Crystal	Space group	Case	Method	Remark	Result
pristine TiN(100)	-	reaction BuCCH → C6H9* + H* (by C-H scission, with the H going to the surface's N; BuCCH = 1-hexyne), 1.16 nm² cell	r²SCAN+rVV10	-	Bader net atomic charge of the reacting Ti at the saddle point 1.88 e; Bader net atomic charge of the reacting N at the saddle point -1.76 e; Bader net atomic charge of the reacting C at the saddle point -0.11 e; Bader net atomic charge of the reacting H at the saddle point 0.40 e
the aqueous cleavage of the Nb-N bond of NbO(OH)2-NHNbO(OH)2 (a cluster model of the oxidised surface of a nitride of Nb) by HF2⁻	-	3 further explicit waters, etchant at 1 mol/L, a path on which the metal first binds the new group	ωB97M-V/SMD//B3LYP-D4	this method missed its lab check; includes the metal's uptake of water; the metal may hold too few waters; forms with a further bridge, which can be much lower, were left out	reactant-complex free energy at 25 °C, referenced to the free reactants -49.2 kJ/mol; G(TS1) − G(separated reactants) for Nb–F formation at 25 °C -13.8 kJ/mol; free energy of intermediate 1 (bond not yet cleaved, new ligand other than water bound to the metal) at 25 °C with respect to the separated reactants -101.0 kJ/mol; Gibbs free energy of TS2 (Nb–F bond formation) relative to the separated reactants at 25 °C -92.0 kJ/mol; G_rel of intermediate 2 after coordination of a new non-water ligand to the metal and before bond cleavage (25 °C, reference: separated reactants) -110.1 kJ/mol; relative free energy of the product complex (PC) at 25 °C, with the sum of the isolated reactants set to zero -127.4 kJ/mol
amorphous phase of In-Ga-Zn-O with 1:1:2 cation stoichiometry	-	O atom (bonded to 2 Ga and 1 Zn; 3.01 Å from the defect) at an O vacancy (charge 0; the missing O was bonded to 2 Ga and 1 Zn; nearest metals Ga at 1.5 Å, Ga at 1.8 Å, Ga at 3.2 Å, Zn at 3.3 Å and Zn at 3.4 Å)	LAK on r²SCAN geometries	such values missed their lab check; a learned potential made the glass; includes a lasting rearrangement of the glass	electric quadrupole coupling constant C_Q of the O-17 nucleus -3.86 MHz
a-GaZnO (Ga:Zn = 1:1)	-	Zn atom (bonded to 4 O and 1 H; to 4 O without the defect; 1.91 Å from the defect) at an O vacancy holding one H (charge -1; as H on metal; the missing O was bonded to 2 Ga and 1 Zn; nearest metals Ga at 1.9 Å, Zn at 1.9 Å, Ga at 2.4 Å, Zn at 3.2 Å and Ga at 3.3 Å)	LAK on r²SCAN geometries	such values missed their lab check; a learned potential made the glass; metals trap two of the electrons, and in HSE06 such forms are almost never as stable as charge +1	C_Q(⁶⁷Zn) -23.8 MHz
4L-WS2 in the AbA/BaB/AbA/BaB stacking configuration	-	sites lettered from the bottom, anions in capitals	r²SCAN+rVV10	-	lattice constant (fixed at the monolayer value) 3.173 angstrom
free-standing (111) slab of polar orthorhombic (Pca21) HfO2 with 5 cation layers	-	polar axis c, with 1 × (NH2⁻ added on the positive face and H⁺ added on the negative face) per 45 Å² cell	r²SCAN+rVV10	not checked against measurements	interlayer separation Δz between cation planes 1 and 2 (plane 1 at the positive polar surface) 2.955 angstrom; interlayer separation Δz between cation planes 2 and 3 (plane 1 at the positive polar surface) 2.932 angstrom; interlayer separation Δz between cation planes 3 and 4 (plane 1 at the positive polar surface) 2.942 angstrom; interlayer separation Δz between cation planes 4 and 5 (plane 1 at the positive polar surface) 2.927 angstrom
SiC	F-43m	recoiling C atom, bonded to 4 Si, 184-atom cell at 0 K, kicked along [-0.08 -1 -0.75], 33° from pointing at a bonded neighbour, on a line that passes 0.5 Å from the C atom 3.0 Å ahead	r²SCAN molecular dynamics	not checked against measurements; the damage lies in a narrow window, as a stronger kick left none; from the kinematics of one head-on collision with a free atom	kinematic threshold energy Eth of incident H ions for any lasting lattice damage 99.4 eV; kinematic threshold energy Eth of incident He ions for any lasting lattice damage 37.9 eV; kinematic threshold energy Eth of incident B ions for any lasting lattice damage 28.5 eV; kinematic threshold energy Eth of incident F ions for any lasting lattice damage 29.9 eV; kinematic threshold energy Eth of incident Ar ions for any lasting lattice damage 39.9 eV; kinematic threshold energy Eth of incident As ions for any lasting lattice damage 59.6 eV
hafnon (HfSiO4)	-	N–H defect pair (N(O)–H(i)), charge -1, spin 1/2, about C1 symmetry, nucleus: Hf with 8 O at 2.18 to 2.31 Å, with the most spin	r²SCAN on HSE06 geometries	hardly checked against measurements for such a metal; this charge is never the stable one; the orbital term is left out, and may be large; the isotropic part lacks core polarization	isotropic hyperfine coupling constant of ¹⁷⁷Hf -115 MHz; axial part (A∥ − A_iso)/2 of the ¹⁷⁷Hf hyperfine tensor -12.9 MHz
OH-terminated amorphous Ta2O5 (4.7 OH nm⁻²)	-	reaction O-H* + Hf(NMe2)4 → O-Hf(NMe2)3* + HNMe2 (Hf(NMe2)4 = tetrakis(dimethylamido)hafnium) at a full inhibitor layer of ethanol (bound by EtOH + OH* → C2H5O* + H2O; 4.7 per nm²), less one molecule per cell,, 1.27 nm² cell, gas at 10 Pa	transition-state theory on HSE06-D3(BJ)//r²SCAN+rVV10	not checked against measurements; an upper limit; one patch of a glass that a learned potential made; the slab has a lower form; with estimated vibrations	log10 of the site-normalised net rate (s⁻¹) at 150 °C, parallel reactions not considered 4.1; log10 of the site-normalised net rate (s⁻¹) at 250 °C, parallel reactions not considered 4.1; log10 of the site-normalised net rate (s⁻¹) at 350 °C, parallel reactions not considered 4.0
Al–Ga co-doped polar o-phase Hf0.5Zr0.5O2 (Pca2_1) with Al on 3.12% and Ga on 3.12% of cation sites, compensated by vacancies on 1.56% of O sites	-	stress-free, one quasi-random Hf15Zr15AlGaO63 cell, uniform polarization reversal with the polar and spacer layers swapping roles	HSE06 on r²SCAN+rVV10 geometries	-	calculated Eg (at the transition state) 5.2 eV
interstitial carbon impurity at the asymmetric Σ75 (3 -4 0)/(2 -11 10) grain boundary with 52.2° misorientation in NiAl (CsCl structure)	-	site ranked 77 of 108 from the most stable by a learned potential, 0.81 solute atoms per nm²	PBEsol + Landauer transport	the same calculation in r2SCAN missed its lab check on pure metals' clean boundaries; may depend on the cell's size; may not be converged	ΔRA relative to the clean boundary 0.135 fΩ m²; specific resistance 0.824 fΩ m²; R̄ (incident from (3 -4 0) grain) 45.8 %; R̄ (incident from (2 -11 10) grain) 46.2 %; Landauer conductance per unit area 0.5584 ×10¹⁵ S/m²
a-InGaZnO4 cooled at a rate of 270 × 10¹² K/s	-	Ga atom (bonded to 4 O; 3.44 Å from the defect) at interstitial H (charge +1; as a hydroxyl; nearest metals Ga at 2.3 Å, Zn at 2.5 Å, Zn at 2.6 Å, Ga at 2.6 Å and Zn at 2.8 Å)	r2SCAN	not checked against measurements; a learned potential made the glass; includes a lasting rearrangement of the glass; without the cell's charged background, about 0.2 eV higher per unit of positive charge; with the core hole its sign may differ	initial-state ΔBE(Ga 1s) vs. the Ga mean in the defect-free film 0.03 eV; Ga 1s binding energy shift in the initial-state approximation, relative to the same atom without the defect 0.05 eV